Calculated properties

* WZnO2Cl4 in I-4m2: HSE06 calculated direct gap Eg^dir 1.48 eV
* YRbH4 in R-3m: r2SCAN calculated direct gap Eg^dir 1.97 eV
* RbAuTe in Pmma: r2SCAN+rVV10 calculated direct gap Eg^dir 1.17 eV
* Al2PbI2Br6 in C2/m: HSE06 calculated direct gap Eg^dir 3.98 eV
* CeNBr in P4/nmm: HSE06 calculated direct gap Eg^dir 2.52 eV
* GaTl2KF6 in Fm-3m: HSE06 calculated direct gap Eg^dir 5.89 eV
* cubic potassium niobium oxide: HSE06 calculated direct gap Eg^dir 3.54 eV
* TlBiSe2 in R-3m: HSE06 calculated direct gap Eg^dir 0.50 eV, calculated band gap including spin-orbit coupling 0.12 eV